{"compound": "HfPtSe3Te", "system": "substitutional P on the Te site (P_Te) (next to 1 Hf and 2 Pt) in a sheet, P doping level: 16.7%", "method": "r2SCAN meta-GGA", "remark": "doubtful", "E_vac − EF [eV]": 5.2}